Crystal, Symmetry, Case, Theory, Remark, Result
Hf3S4Se2, Cm, -0.5% biaxial strain in the (010) plane, SevenNet-0+D3(BJ) (machine-learned potential), -, strain energy per atom 0.322 meV atom⁻¹; direction-averaged in-plane stress σip (positive for tension) -0.478 GPa
monoclinic ordered Hf0.5Ti0.5O2, P2_1, (001) in-plane biaxial strain of +0.8%, PET-OMat-S (machine-learned potential), -, strain energy per atom 1.632 meV atom⁻¹; direction-averaged in-plane stress σip (positive for tension) 2.981 GPa
rhombohedral ZnSiO3, R32, "+3.6% [0001] uniaxial strain, lateral dimensions fixed", SevenNet-0 (machine-learned potential), -, "strain energy per atom 13.16 meV atom⁻¹; σ (uniaxial, tension positive) 12.76 GPa"
trigonal ordered Ge0.875Sn0.125, P3m1, "+3% biaxial strain parallel to (0001), zero out-of-plane strain", LDA, -, strain energy per atom 20.04 meV atom⁻¹; direction-averaged in-plane stress σip (positive for tension) 4.287 GPa
zinc-blende CdS, -, (110) in-plane biaxial strain of -0.5%, PET-OMAD-S (machine-learned potential), -, strain energy per atom 0.306 meV atom⁻¹; direction-averaged in-plane stress σip (positive for tension) -0.409 GPa
tetragonal ordered Si0.5Ge2.5N4, I-4, "+1.5% biaxial strain parallel to (001), zero out-of-plane strain", PET-MAD-S 1.6 (machine-learned potential), -, strain energy per atom 7.174 meV atom⁻¹; direction-averaged in-plane stress σip (positive for tension) 6.824 GPa
tetragonal MoW2Ge3Si3, I4mm, "+2% biaxial strain parallel to (001), zero out-of-plane strain", r2SCAN, -, strain energy per atom 16.77 meV atom⁻¹; direction-averaged in-plane stress σip (positive for tension) 9.171 GPa
rhombohedral PbSrCl4, R-3m, "+4.5% [11-20] uniaxial strain, lateral dimensions fixed", PBE, -, "strain energy per atom 8.536 meV atom⁻¹; σ (uniaxial, tension positive) 1.980 GPa"
cubic SnBaO3, -, -1% [001] uniaxial strain, revPBE, doubtful: it includes the strain energy of another functional's geometry, strain energy per atom 1.775 meV atom⁻¹
monoclinic TiSiO4, C2, (001) in-plane biaxial strain of +1%, PBEsol, -, strain energy per atom 2.044 meV atom⁻¹; direction-averaged in-plane stress σip (positive for tension) 1.597 GPa
tetragonal AgLuS2, I4_1/amd, "+1.6% biaxial strain parallel to (100), zero out-of-plane strain", PET-OMat-S (machine-learned potential), -, strain energy per atom 4.706 meV atom⁻¹; direction-averaged in-plane stress σip (positive for tension) 2.087 GPa
trigonal ordered Cd0.5Zn0.5O, P3m1, (0001) in-plane biaxial strain of -1%, SCAN, -, strain energy per atom 1.531 meV atom⁻¹; direction-averaged in-plane stress σip (positive for tension) -1.528 GPa
monoclinic VRuO4, P2_1/c, (001) in-plane biaxial strain of -2%, PET-OMAD-S (machine-learned potential), -, strain energy per atom 10.99 meV atom⁻¹; direction-averaged in-plane stress σip (positive for tension) -9.199 GPa
orthorhombic Cu3Ni2Co, Pmmm, "-3% [010] uniaxial strain, lateral dimensions fixed", PBE, doubtful, strain energy per atom 7.674 meV atom⁻¹
cubic ordered Cd0.75Zn0.25S, P-43m, (001) in-plane biaxial strain of +0.5%, PET-OMat-S (machine-learned potential), -, strain energy per atom 0.227 meV atom⁻¹; direction-averaged in-plane stress σip (positive for tension) 0.293 GPa
rhombohedral V5CN4, R-3m, "+2% biaxial strain parallel to (11-20), zero out-of-plane strain", PET-OMAD-S (machine-learned potential), -, strain energy per atom 13.94 meV atom⁻¹; direction-averaged in-plane stress σip (positive for tension) 12.46 GPa
orthorhombic PdLi2O2, Immm, "-2.25% [010] uniaxial strain, lateral dimensions fixed", MACE-MPA-0 (machine-learned potential), -, "strain energy per atom 2.482 meV atom⁻¹; σ (uniaxial, tension positive) -3.346 GPa"
SnGeSi4, Cm, +1.6% uniaxial strain along [100], MACE-MPA-0 (machine-learned potential), -, "strain energy per atom 1.941 meV atom⁻¹; σ (uniaxial, tension positive) 1.561 GPa"
trigonal PtCo2Fe3, P-3m1, under +3.38% shear between [11-20] and [0001], EAM (force field), -, strain energy per atom 2.824 meV atom⁻¹; shearing stress 2.324 GPa
tetragonal HfO2, P4_2/nmc, (001) in-plane biaxial strain of -1%, SCAN, -, strain energy per atom 4.973 meV atom⁻¹; direction-averaged in-plane stress σip (positive for tension) -6.638 GPa
orthorhombic IrCo3, Pmm2, "+3% biaxial strain parallel to (001), zero out-of-plane strain", PBE, doubtful, strain energy per atom 31.36 meV atom⁻¹
Hf2P3I3, Pm, +2% biaxial strain in the (001) plane, PBE+D3(BJ), -, strain energy per atom 4.268 meV atom⁻¹; direction-averaged in-plane stress σip (positive for tension) 1.147 GPa
Hf3Ta2NbC6, C2/m, +2% biaxial strain in the (001) plane, PET-MAD-S 1.6 (machine-learned potential), -, strain energy per atom 12.79 meV atom⁻¹; direction-averaged in-plane stress σip (positive for tension) 8.641 GPa
monoclinic InTlMg10, C2, (001) in-plane biaxial strain of -3.6%, PBE, doubtful, strain energy per atom 11.23 meV atom⁻¹